Simulation summary

Within rev-vdW-DF2, Ru(dmbd)(CO)3 adsorbed on Ru(0001) precovered with 5.0 O per nm² (1.59 nm² cell, dmbd: 2,3-dimethylbutadiene) (remark: this method missed its lab check on clean surfaces; a ligand is bound by another atom than usual; an adsorbed state may be short-lived) is found to have a coverage-induced change in adsorption energy from the clean surface (positive if weaker) of 0.75 eV.

Mo(PhEt)2 adsorbed on Mo(110) precovered with 9.1 O per nm² (1.75 nm² cell, PhEt: ethylbenzene) was studied in optB88-vdW//rev-vdW-DF2 (remark: the same calculation in rev-vdW-DF2 missed its lab check on clean surfaces; includes a transfer of charge that depends on the cell, and is probably overstated; it binds differently on the clean surface), where its coverage-induced change in adsorption energy from the clean surface (positive if weaker) equals 0.03 eV.

Within RPBE//rev-vdW-DF2, atomic H adsorbed on Rh(111) precovered with 10.2 H per nm² (1.57 nm² cell) (remark: the same calculation in rev-vdW-DF2 missed its lab check on clean surfaces; the clean surface's cell may differ in width) is found to have a coverage-induced change in adsorption energy from the clean surface (positive if weaker) of 0.05 eV.